We ran r2SCAN on the (100) surface of Zr4IrGa (I422) (13.2 Å film) and found that its γ$_{surf}$ is 2.03 J m⁻².
We ran HSE06 on the (100) facet of tetragonal GdMn$_2$Si$_2$ (I4/mmm) (3.9 Å thick) (remark: doubtful: it includes the strain energy of another functional's geometry) and found that its γ$_{surf}$ is 1.56 J m⁻².
We ran WC on the (10-10) surface of MgFe2 (P63/mmc) (4.1 Å film) (remark: doubtful: it includes the strain energy of another functional's geometry) and found that its γ$_{surf}$ is 1.74 J m⁻².
When the (110) facet of tetragonal VPt$_4$ (I4/m) (8.7 Å thick) is calculated with r2SCAN, the γ$_{surf}$ is 2.27 J m⁻².
When the (0001) facet of rhombohedral Au (R$\bar{3}$m) (4.8 Å thick) is calculated with rev-vdW-DF2 (remark: doubtful: it includes the strain energy of another functional's geometry), the γ$_{surf}$ is 1.04 J m⁻². Experiment gives Au (Fm-3m) a mean surface energy of 1.35 J/m².
We ran HISS on the (110) facet of monoclinic Ni$_3$In$_4$ (C2/m) (11.6 Å thick) (remark: doubtful: it includes the strain energy of another functional's geometry) and found that its γ$_{surf}$ is 1.20 J m⁻².
We ran TM on the (001) facet of cubic PtPS (P2$_1$3) (11.6 Å thick) (remark: doubtful: it includes the strain energy of another functional's geometry) and found that its γ$_{surf}$ is 0.49 J m⁻².
We ran r²SCAN+SOC on the (11$\bar{2}$0) facet of trigonal BaSc$_2$S$_3$ (P$\bar{3}$m1) (5.7 Å thick) and found that its γ$_{surf}$ is 0.82 J m⁻².
When the (11$\bar{2}$0) facet of hexagonal YPdAs (P6$_3$mc) (8.6 Å thick) is calculated with PBEsol, the γ$_{surf}$ is 1.39 J m⁻².
When the (100) facet of orthorhombic TiV$_5$ (Cmmm) (6.4 Å thick) is calculated with MACE-MPA-0 (machine-learned potential), the γ$_{surf}$ is 2.22 J m⁻².
When the (10$\bar{1}$0) facet of hexagonal KSrBi (P6$_3$/mmc) (10.2 Å thick) is calculated with PBEsol, the γ$_{surf}$ is 0.80 J m⁻².
When the (001) surface of Pt3AgCu8 (C2/m) (12.8 Å film) is calculated with vdW-DF2 (remark: doubtful: it includes the strain energy of another functional's geometry), the γ$_{surf}$ is 0.87 J m⁻².
We ran r2SCAN on the (100) facet of tetragonal Hf$_8$Sn (I4/mmm) (14.2 Å thick) (remark: doubtful: it includes the strain energy of another functional's geometry) and found that its γ$_{surf}$ is 2.17 J m⁻².
We ran PBEsol on the (110) facet of tetragonal Sc$_3$AgIn$_2$ (P4/mmm) (7.1 Å thick) and found that its γ$_{surf}$ is 1.20 J m⁻².
We ran r2SCAN on the (10$\bar{1}$0) facet of hexagonal Mg$_3$N$_2$ (P6$_3$/mmc) (6.0 Å thick) and found that its γ$_{surf}$ is 1.37 J m⁻².
We ran LDA (VWN) on the (101) facet of tetragonal TaPt (P4/mmm) (18.4 Å thick) (remark: doubtful: it includes the strain energy of another functional's geometry) and found that its γ$_{surf}$ is 2.64 J m⁻².
We ran PBEsol on the (0001) facet of rhombohedral Au$_2$CuZn$_4$ (R$\bar{3}$m) (13.6 Å thick) and found that its γ$_{surf}$ is 0.94 J m⁻².
We ran PBEsol on the (010) facet of orthorhombic Sc$_2$IrCoGa$_4$ (Amm2) (6.1 Å thick) and found that its γ$_{surf}$ is 1.77 J m⁻².
We ran PET-MAD-S 1.6 (machine-learned potential) on the (10$\bar{1}$0) facet of hexagonal AgF (P6$_3$/mmc) (5.3 Å thick) and found that its γ$_{surf}$ is 0.39 J m⁻².
We ran MACE-MPA-0 (machine-learned potential) on the (11-20) surface of AuCoO2 (R-3m) (10.0 Å film) and found that its γ$_{surf}$ is 0.77 J m⁻².
When the (010) facet of orthorhombic Al$_2$BAs$_3$ (Imm2) (11.4 Å thick) is calculated with LAK (remark: doubtful: it includes the strain energy of another functional's geometry), the γ$_{surf}$ is 1.11 J m⁻².
When the (001) facet of orthorhombic WMo$_2$Si$_6$ (Fmmm) (13.6 Å thick) is calculated with HSE06 (remark: doubtful: it includes the strain energy of another functional's geometry), the γ$_{surf}$ is 2.50 J m⁻².
When the (100) facet of orthorhombic ordered Cd$_{0.6}$Hg$_{0.4}$Te (Imm2) (6.9 Å thick) is calculated with PBEsol+D3 (remark: doubtful: it includes the strain energy of another functional's geometry), the γ$_{surf}$ is 0.41 J m⁻².
When the (110) surface of CaMgAu2 (P4/mmm) (9.7 Å film) is calculated with PBEsol, the γ$_{surf}$ is 0.75 J m⁻².